DFT results

Within RPBE on r2SCAN geometries, the recoil ejection of Sb from the surface of (110) face of GaSb with no adsorbed species (antimony at the very top of the slab, attached through 3 Sb–Ga bonds, recoiling perpendicularly outward, 0 K, 1.58 nm² cell) (remark: not checked against measurements) is found to have a frozen-atom removal energy (to take neutral Sb far away with every atom frozen) of 4.39 eV.
A C atom (bonded to 2 C and N) of intact adsorbed aniline on fluorinated monoclinic HfO₂(001) surface with 7.6 bridging F atoms per nm² (0.95 nm⁻² coverage) was studied in HSE06 ΔSCF on r2SCAN+rVV10 geometries (remark: not checked against measurements; one of several forms of this termination; the surface is metastable, as it has a lower form), where its core-level C 1s binding-energy shift (relative to C bonded to N and 2 C in gaseous aniline) equals 0.05 eV.
Within r2SCAN meta-GGA, In substituting for Hf near the a-HfO₂/a-InGaZn₄O₇ interface (2.6 Å inside a-HfO₂ from interface #1, 7 oxygen neighbours, Fermi level at the amorphous InGaZn₄O₇ VBM, relative to bulk tetragonal In and hcp Hf) (remark: one site in one model; not checked against measurements) is found to have a formation energy (charge +1) of 6.88 eV and a formation energy (charge 0) of 7.53 eV.
A surface Zr atom (bonded to 6 O, and to O of the adsorbate; 1.1 Å below the adsorbate-free surface's top heavy atom) beside reacted MeOH (split into CH3O (on Zr) and H (on O)) on clean (001)-oriented monoclinic ZrO₂ surface (0.93 nm⁻² coverage) was studied in PBEsol ΔSCF on r2SCAN+rVV10 geometries (remark: its lab check passed, but had no case like this; the surface is metastable, as it has a lower form; its calibration, in a metal, may not carry over; other products may be lower; less sure for a transition metal in a compound), where its core-level Zr 3d5/2 binding energy (from the vacuum level of the adsorbate-free surface, calibrated to one measured line) equals 187.22 eV.
Within LAK on r2SCAN geometries, an O atom (bonded to 3 In and 1 Zn; 2.87 Å from the defect) at interstitial H (charge -1; as a hydroxyl; nearest metals In at 2.6 Å, In at 2.7 Å, In at 2.7 Å, In at 2.8 Å and In at 2.9 Å) in amorphous oxide with a metal composition of In:Ga:Zn = 2:3:1 (remark: such values missed their lab check; a learned potential made the glass; it may ionize in a larger cell; metals trap two of the electrons, and in HSE06 such forms are almost never as stable as charge +1; includes a lasting rearrangement of the glass) is found to have a quadrupole coupling C_Q of ¹⁷O of 1.22 MHz.
An O atom (neighbours In at 2.01 Å (which has 4 O), In at 2.07 Å (6 O), In at 2.10 Å (6 O)) in amorphous In-Zn oxide (In:Zn = 1:1) (defect-free, quenched sample 7) was studied in r2SCAN ΔSCF (remark: not checked against measurements; a learned potential made the glass), where its core-level O 1s binding-energy shift (relative to its element's mean in the defect-free film) equals 0.04 eV.
the gas-phase dissociative ionization e⁻ + BBr3(NHMe2) → BBr2(NHMe2) + Br⁺ + 2 e⁻ was studied in r2SCAN-D4//ωB97X-D3(BJ) (remark: not checked against measurements), where its thermochemical threshold energy at 0 K equals 15.77 eV.
The band of the Mo-O stretch of O bonded to C and three Mo (the higher in wavenumber of 2 such; one mode per cell) at the reacting site before the step OMe* → H2C=O* + H* (earlier: OMe is adsorbed alone) on Mo(110) (clean) (1.1 nm² surface cell) was studied in r2SCAN+rVV10 (remark: not checked against measurements), where its infrared intensity (per cell, field normal to the surface) equals 0.0 km/mol.
W at the Σ5 (210)[001] symmetric tilt grain boundary in fcc Ir (substituting for Ir 2.8 Å from the boundary plane, one solute atom per 0.83 nm²) was studied in r2SCAN meta-GGA (remark: this method missed its lab check), where its segregation energy from a substitutional site in bulk Ir (negative if bound) equals -0.11 eV.
Cl in place of Al at the Al₃Sc(111)/AlN(000-1) (wurtzite, N-terminated) coincidence interface (solute occupying the most compressed Al site, one per 1.16 nm², surface cells matched 4:13, rotated by 13.9°, AlN strained 3.2% and 3.2%) was studied in r2SCAN meta-GGA (remark: not checked against measurements; an idealized interface, with no sites tried inside the AlN), where its segregation energy from a substitutional site in bulk Al3Sc (negative if bound) equals -0.92 eV.
Within r2SCAN-D4/SMD//B3LYP-D4, the aqueous cleavage of the Si-N bond of Si(OH)3-N(SiH3)2 (a cluster model of silicon nitride) by water (helped by acetic acid) (3 further explicit waters, etchant at 1 mol/L, associative path) (remark: this method missed its lab check) is found to have a Gibbs energy of the reactant complex relative to the separated reactants (25 °C) of 6.2 kJ/mol, a Gibbs energy of the first transition state relative to the separated reactants (Si-O forms, 25 °C) of 72.0 kJ/mol, a Gibbs energy of the intermediate relative to the separated reactants (adduct, 25 °C) of 47.7 kJ/mol and a Gibbs energy of the product complex relative to the separated reactants (25 °C) of -18.2 kJ/mol.
A Mg-on-Ti substitution complexed with the O vacancy in rutile O₂Ti (P4₂/mnm) (charge +1, spin 1/2, about C1 symmetry, nucleus: Mg with 5 O at 1.95 to 2.02 Å, part of the defect, 2.0 Å from the atom with the most spin) was studied in DD-PBE0 on HSE06 geometries (remark: this charge is never the stable one; the isotropic part lacks core polarization), where its isotropic ²⁵Mg hyperfine coupling a equals 3.24 MHz and its axial ²⁵Mg hyperfine coupling b (A∥ = a + 2b) equals -0.28 MHz.